rev-vdW-DF2 run on clean Au(111), ordered monolayer of the alkyne C6H10 (R-C≡CH → RCC* + ½ H2, R = butyl), 4.58 molecules per nm², 1 per cell (remark: this kind of calculation missed its lab check; without the herringbone reconstruction) finished: coating thickness t (highest atom of the surface before coating to highest atom of the monolayer, H ignored) = 6.3 Å
rev-vdW-DF2 run on Si(111), with one OH on each top Si atom, ordered monolayer of the silanetriol C4H12O3Si (O-H* + R-Si(OH)3 → O-Si(OH)2R* + H2O, R = butyl), 3.91 molecules per nm², 2 per cell (remark: this kind of calculation missed its lab check; the silanes aren't cross-linked) finished: coating thickness t (highest atom of the surface before coating to highest atom of the monolayer, H ignored) = 6.4 Å
rev-vdW-DF2 run on clean Ta(110), ordered monolayer of the carboxylic acid C7H5F9O2 (R-COOH → RCOO* + ½ H2, R = 1H,1H,2H,2H-perfluorohexyl), 2.61 molecules per nm², 1 per cell (remark: this kind of calculation missed its lab check; a carboxylate has bent over, and binds through its carbon too) finished: coating thickness t (highest atom of the surface before coating to highest atom of the monolayer, H ignored) = 7.8 Å
rev-vdW-DF2 run on bare wurtzite ZnO(10-10), ordered monolayer of the thiol C7H8S (R-SH → RS* + H*, R = benzyl, H* on a surface anion), 3.98 molecules per nm², 2 per cell (remark: this kind of calculation missed its lab check) finished: coating thickness t (highest atom of the surface before coating to highest atom of the monolayer, H ignored) = 6.6 Å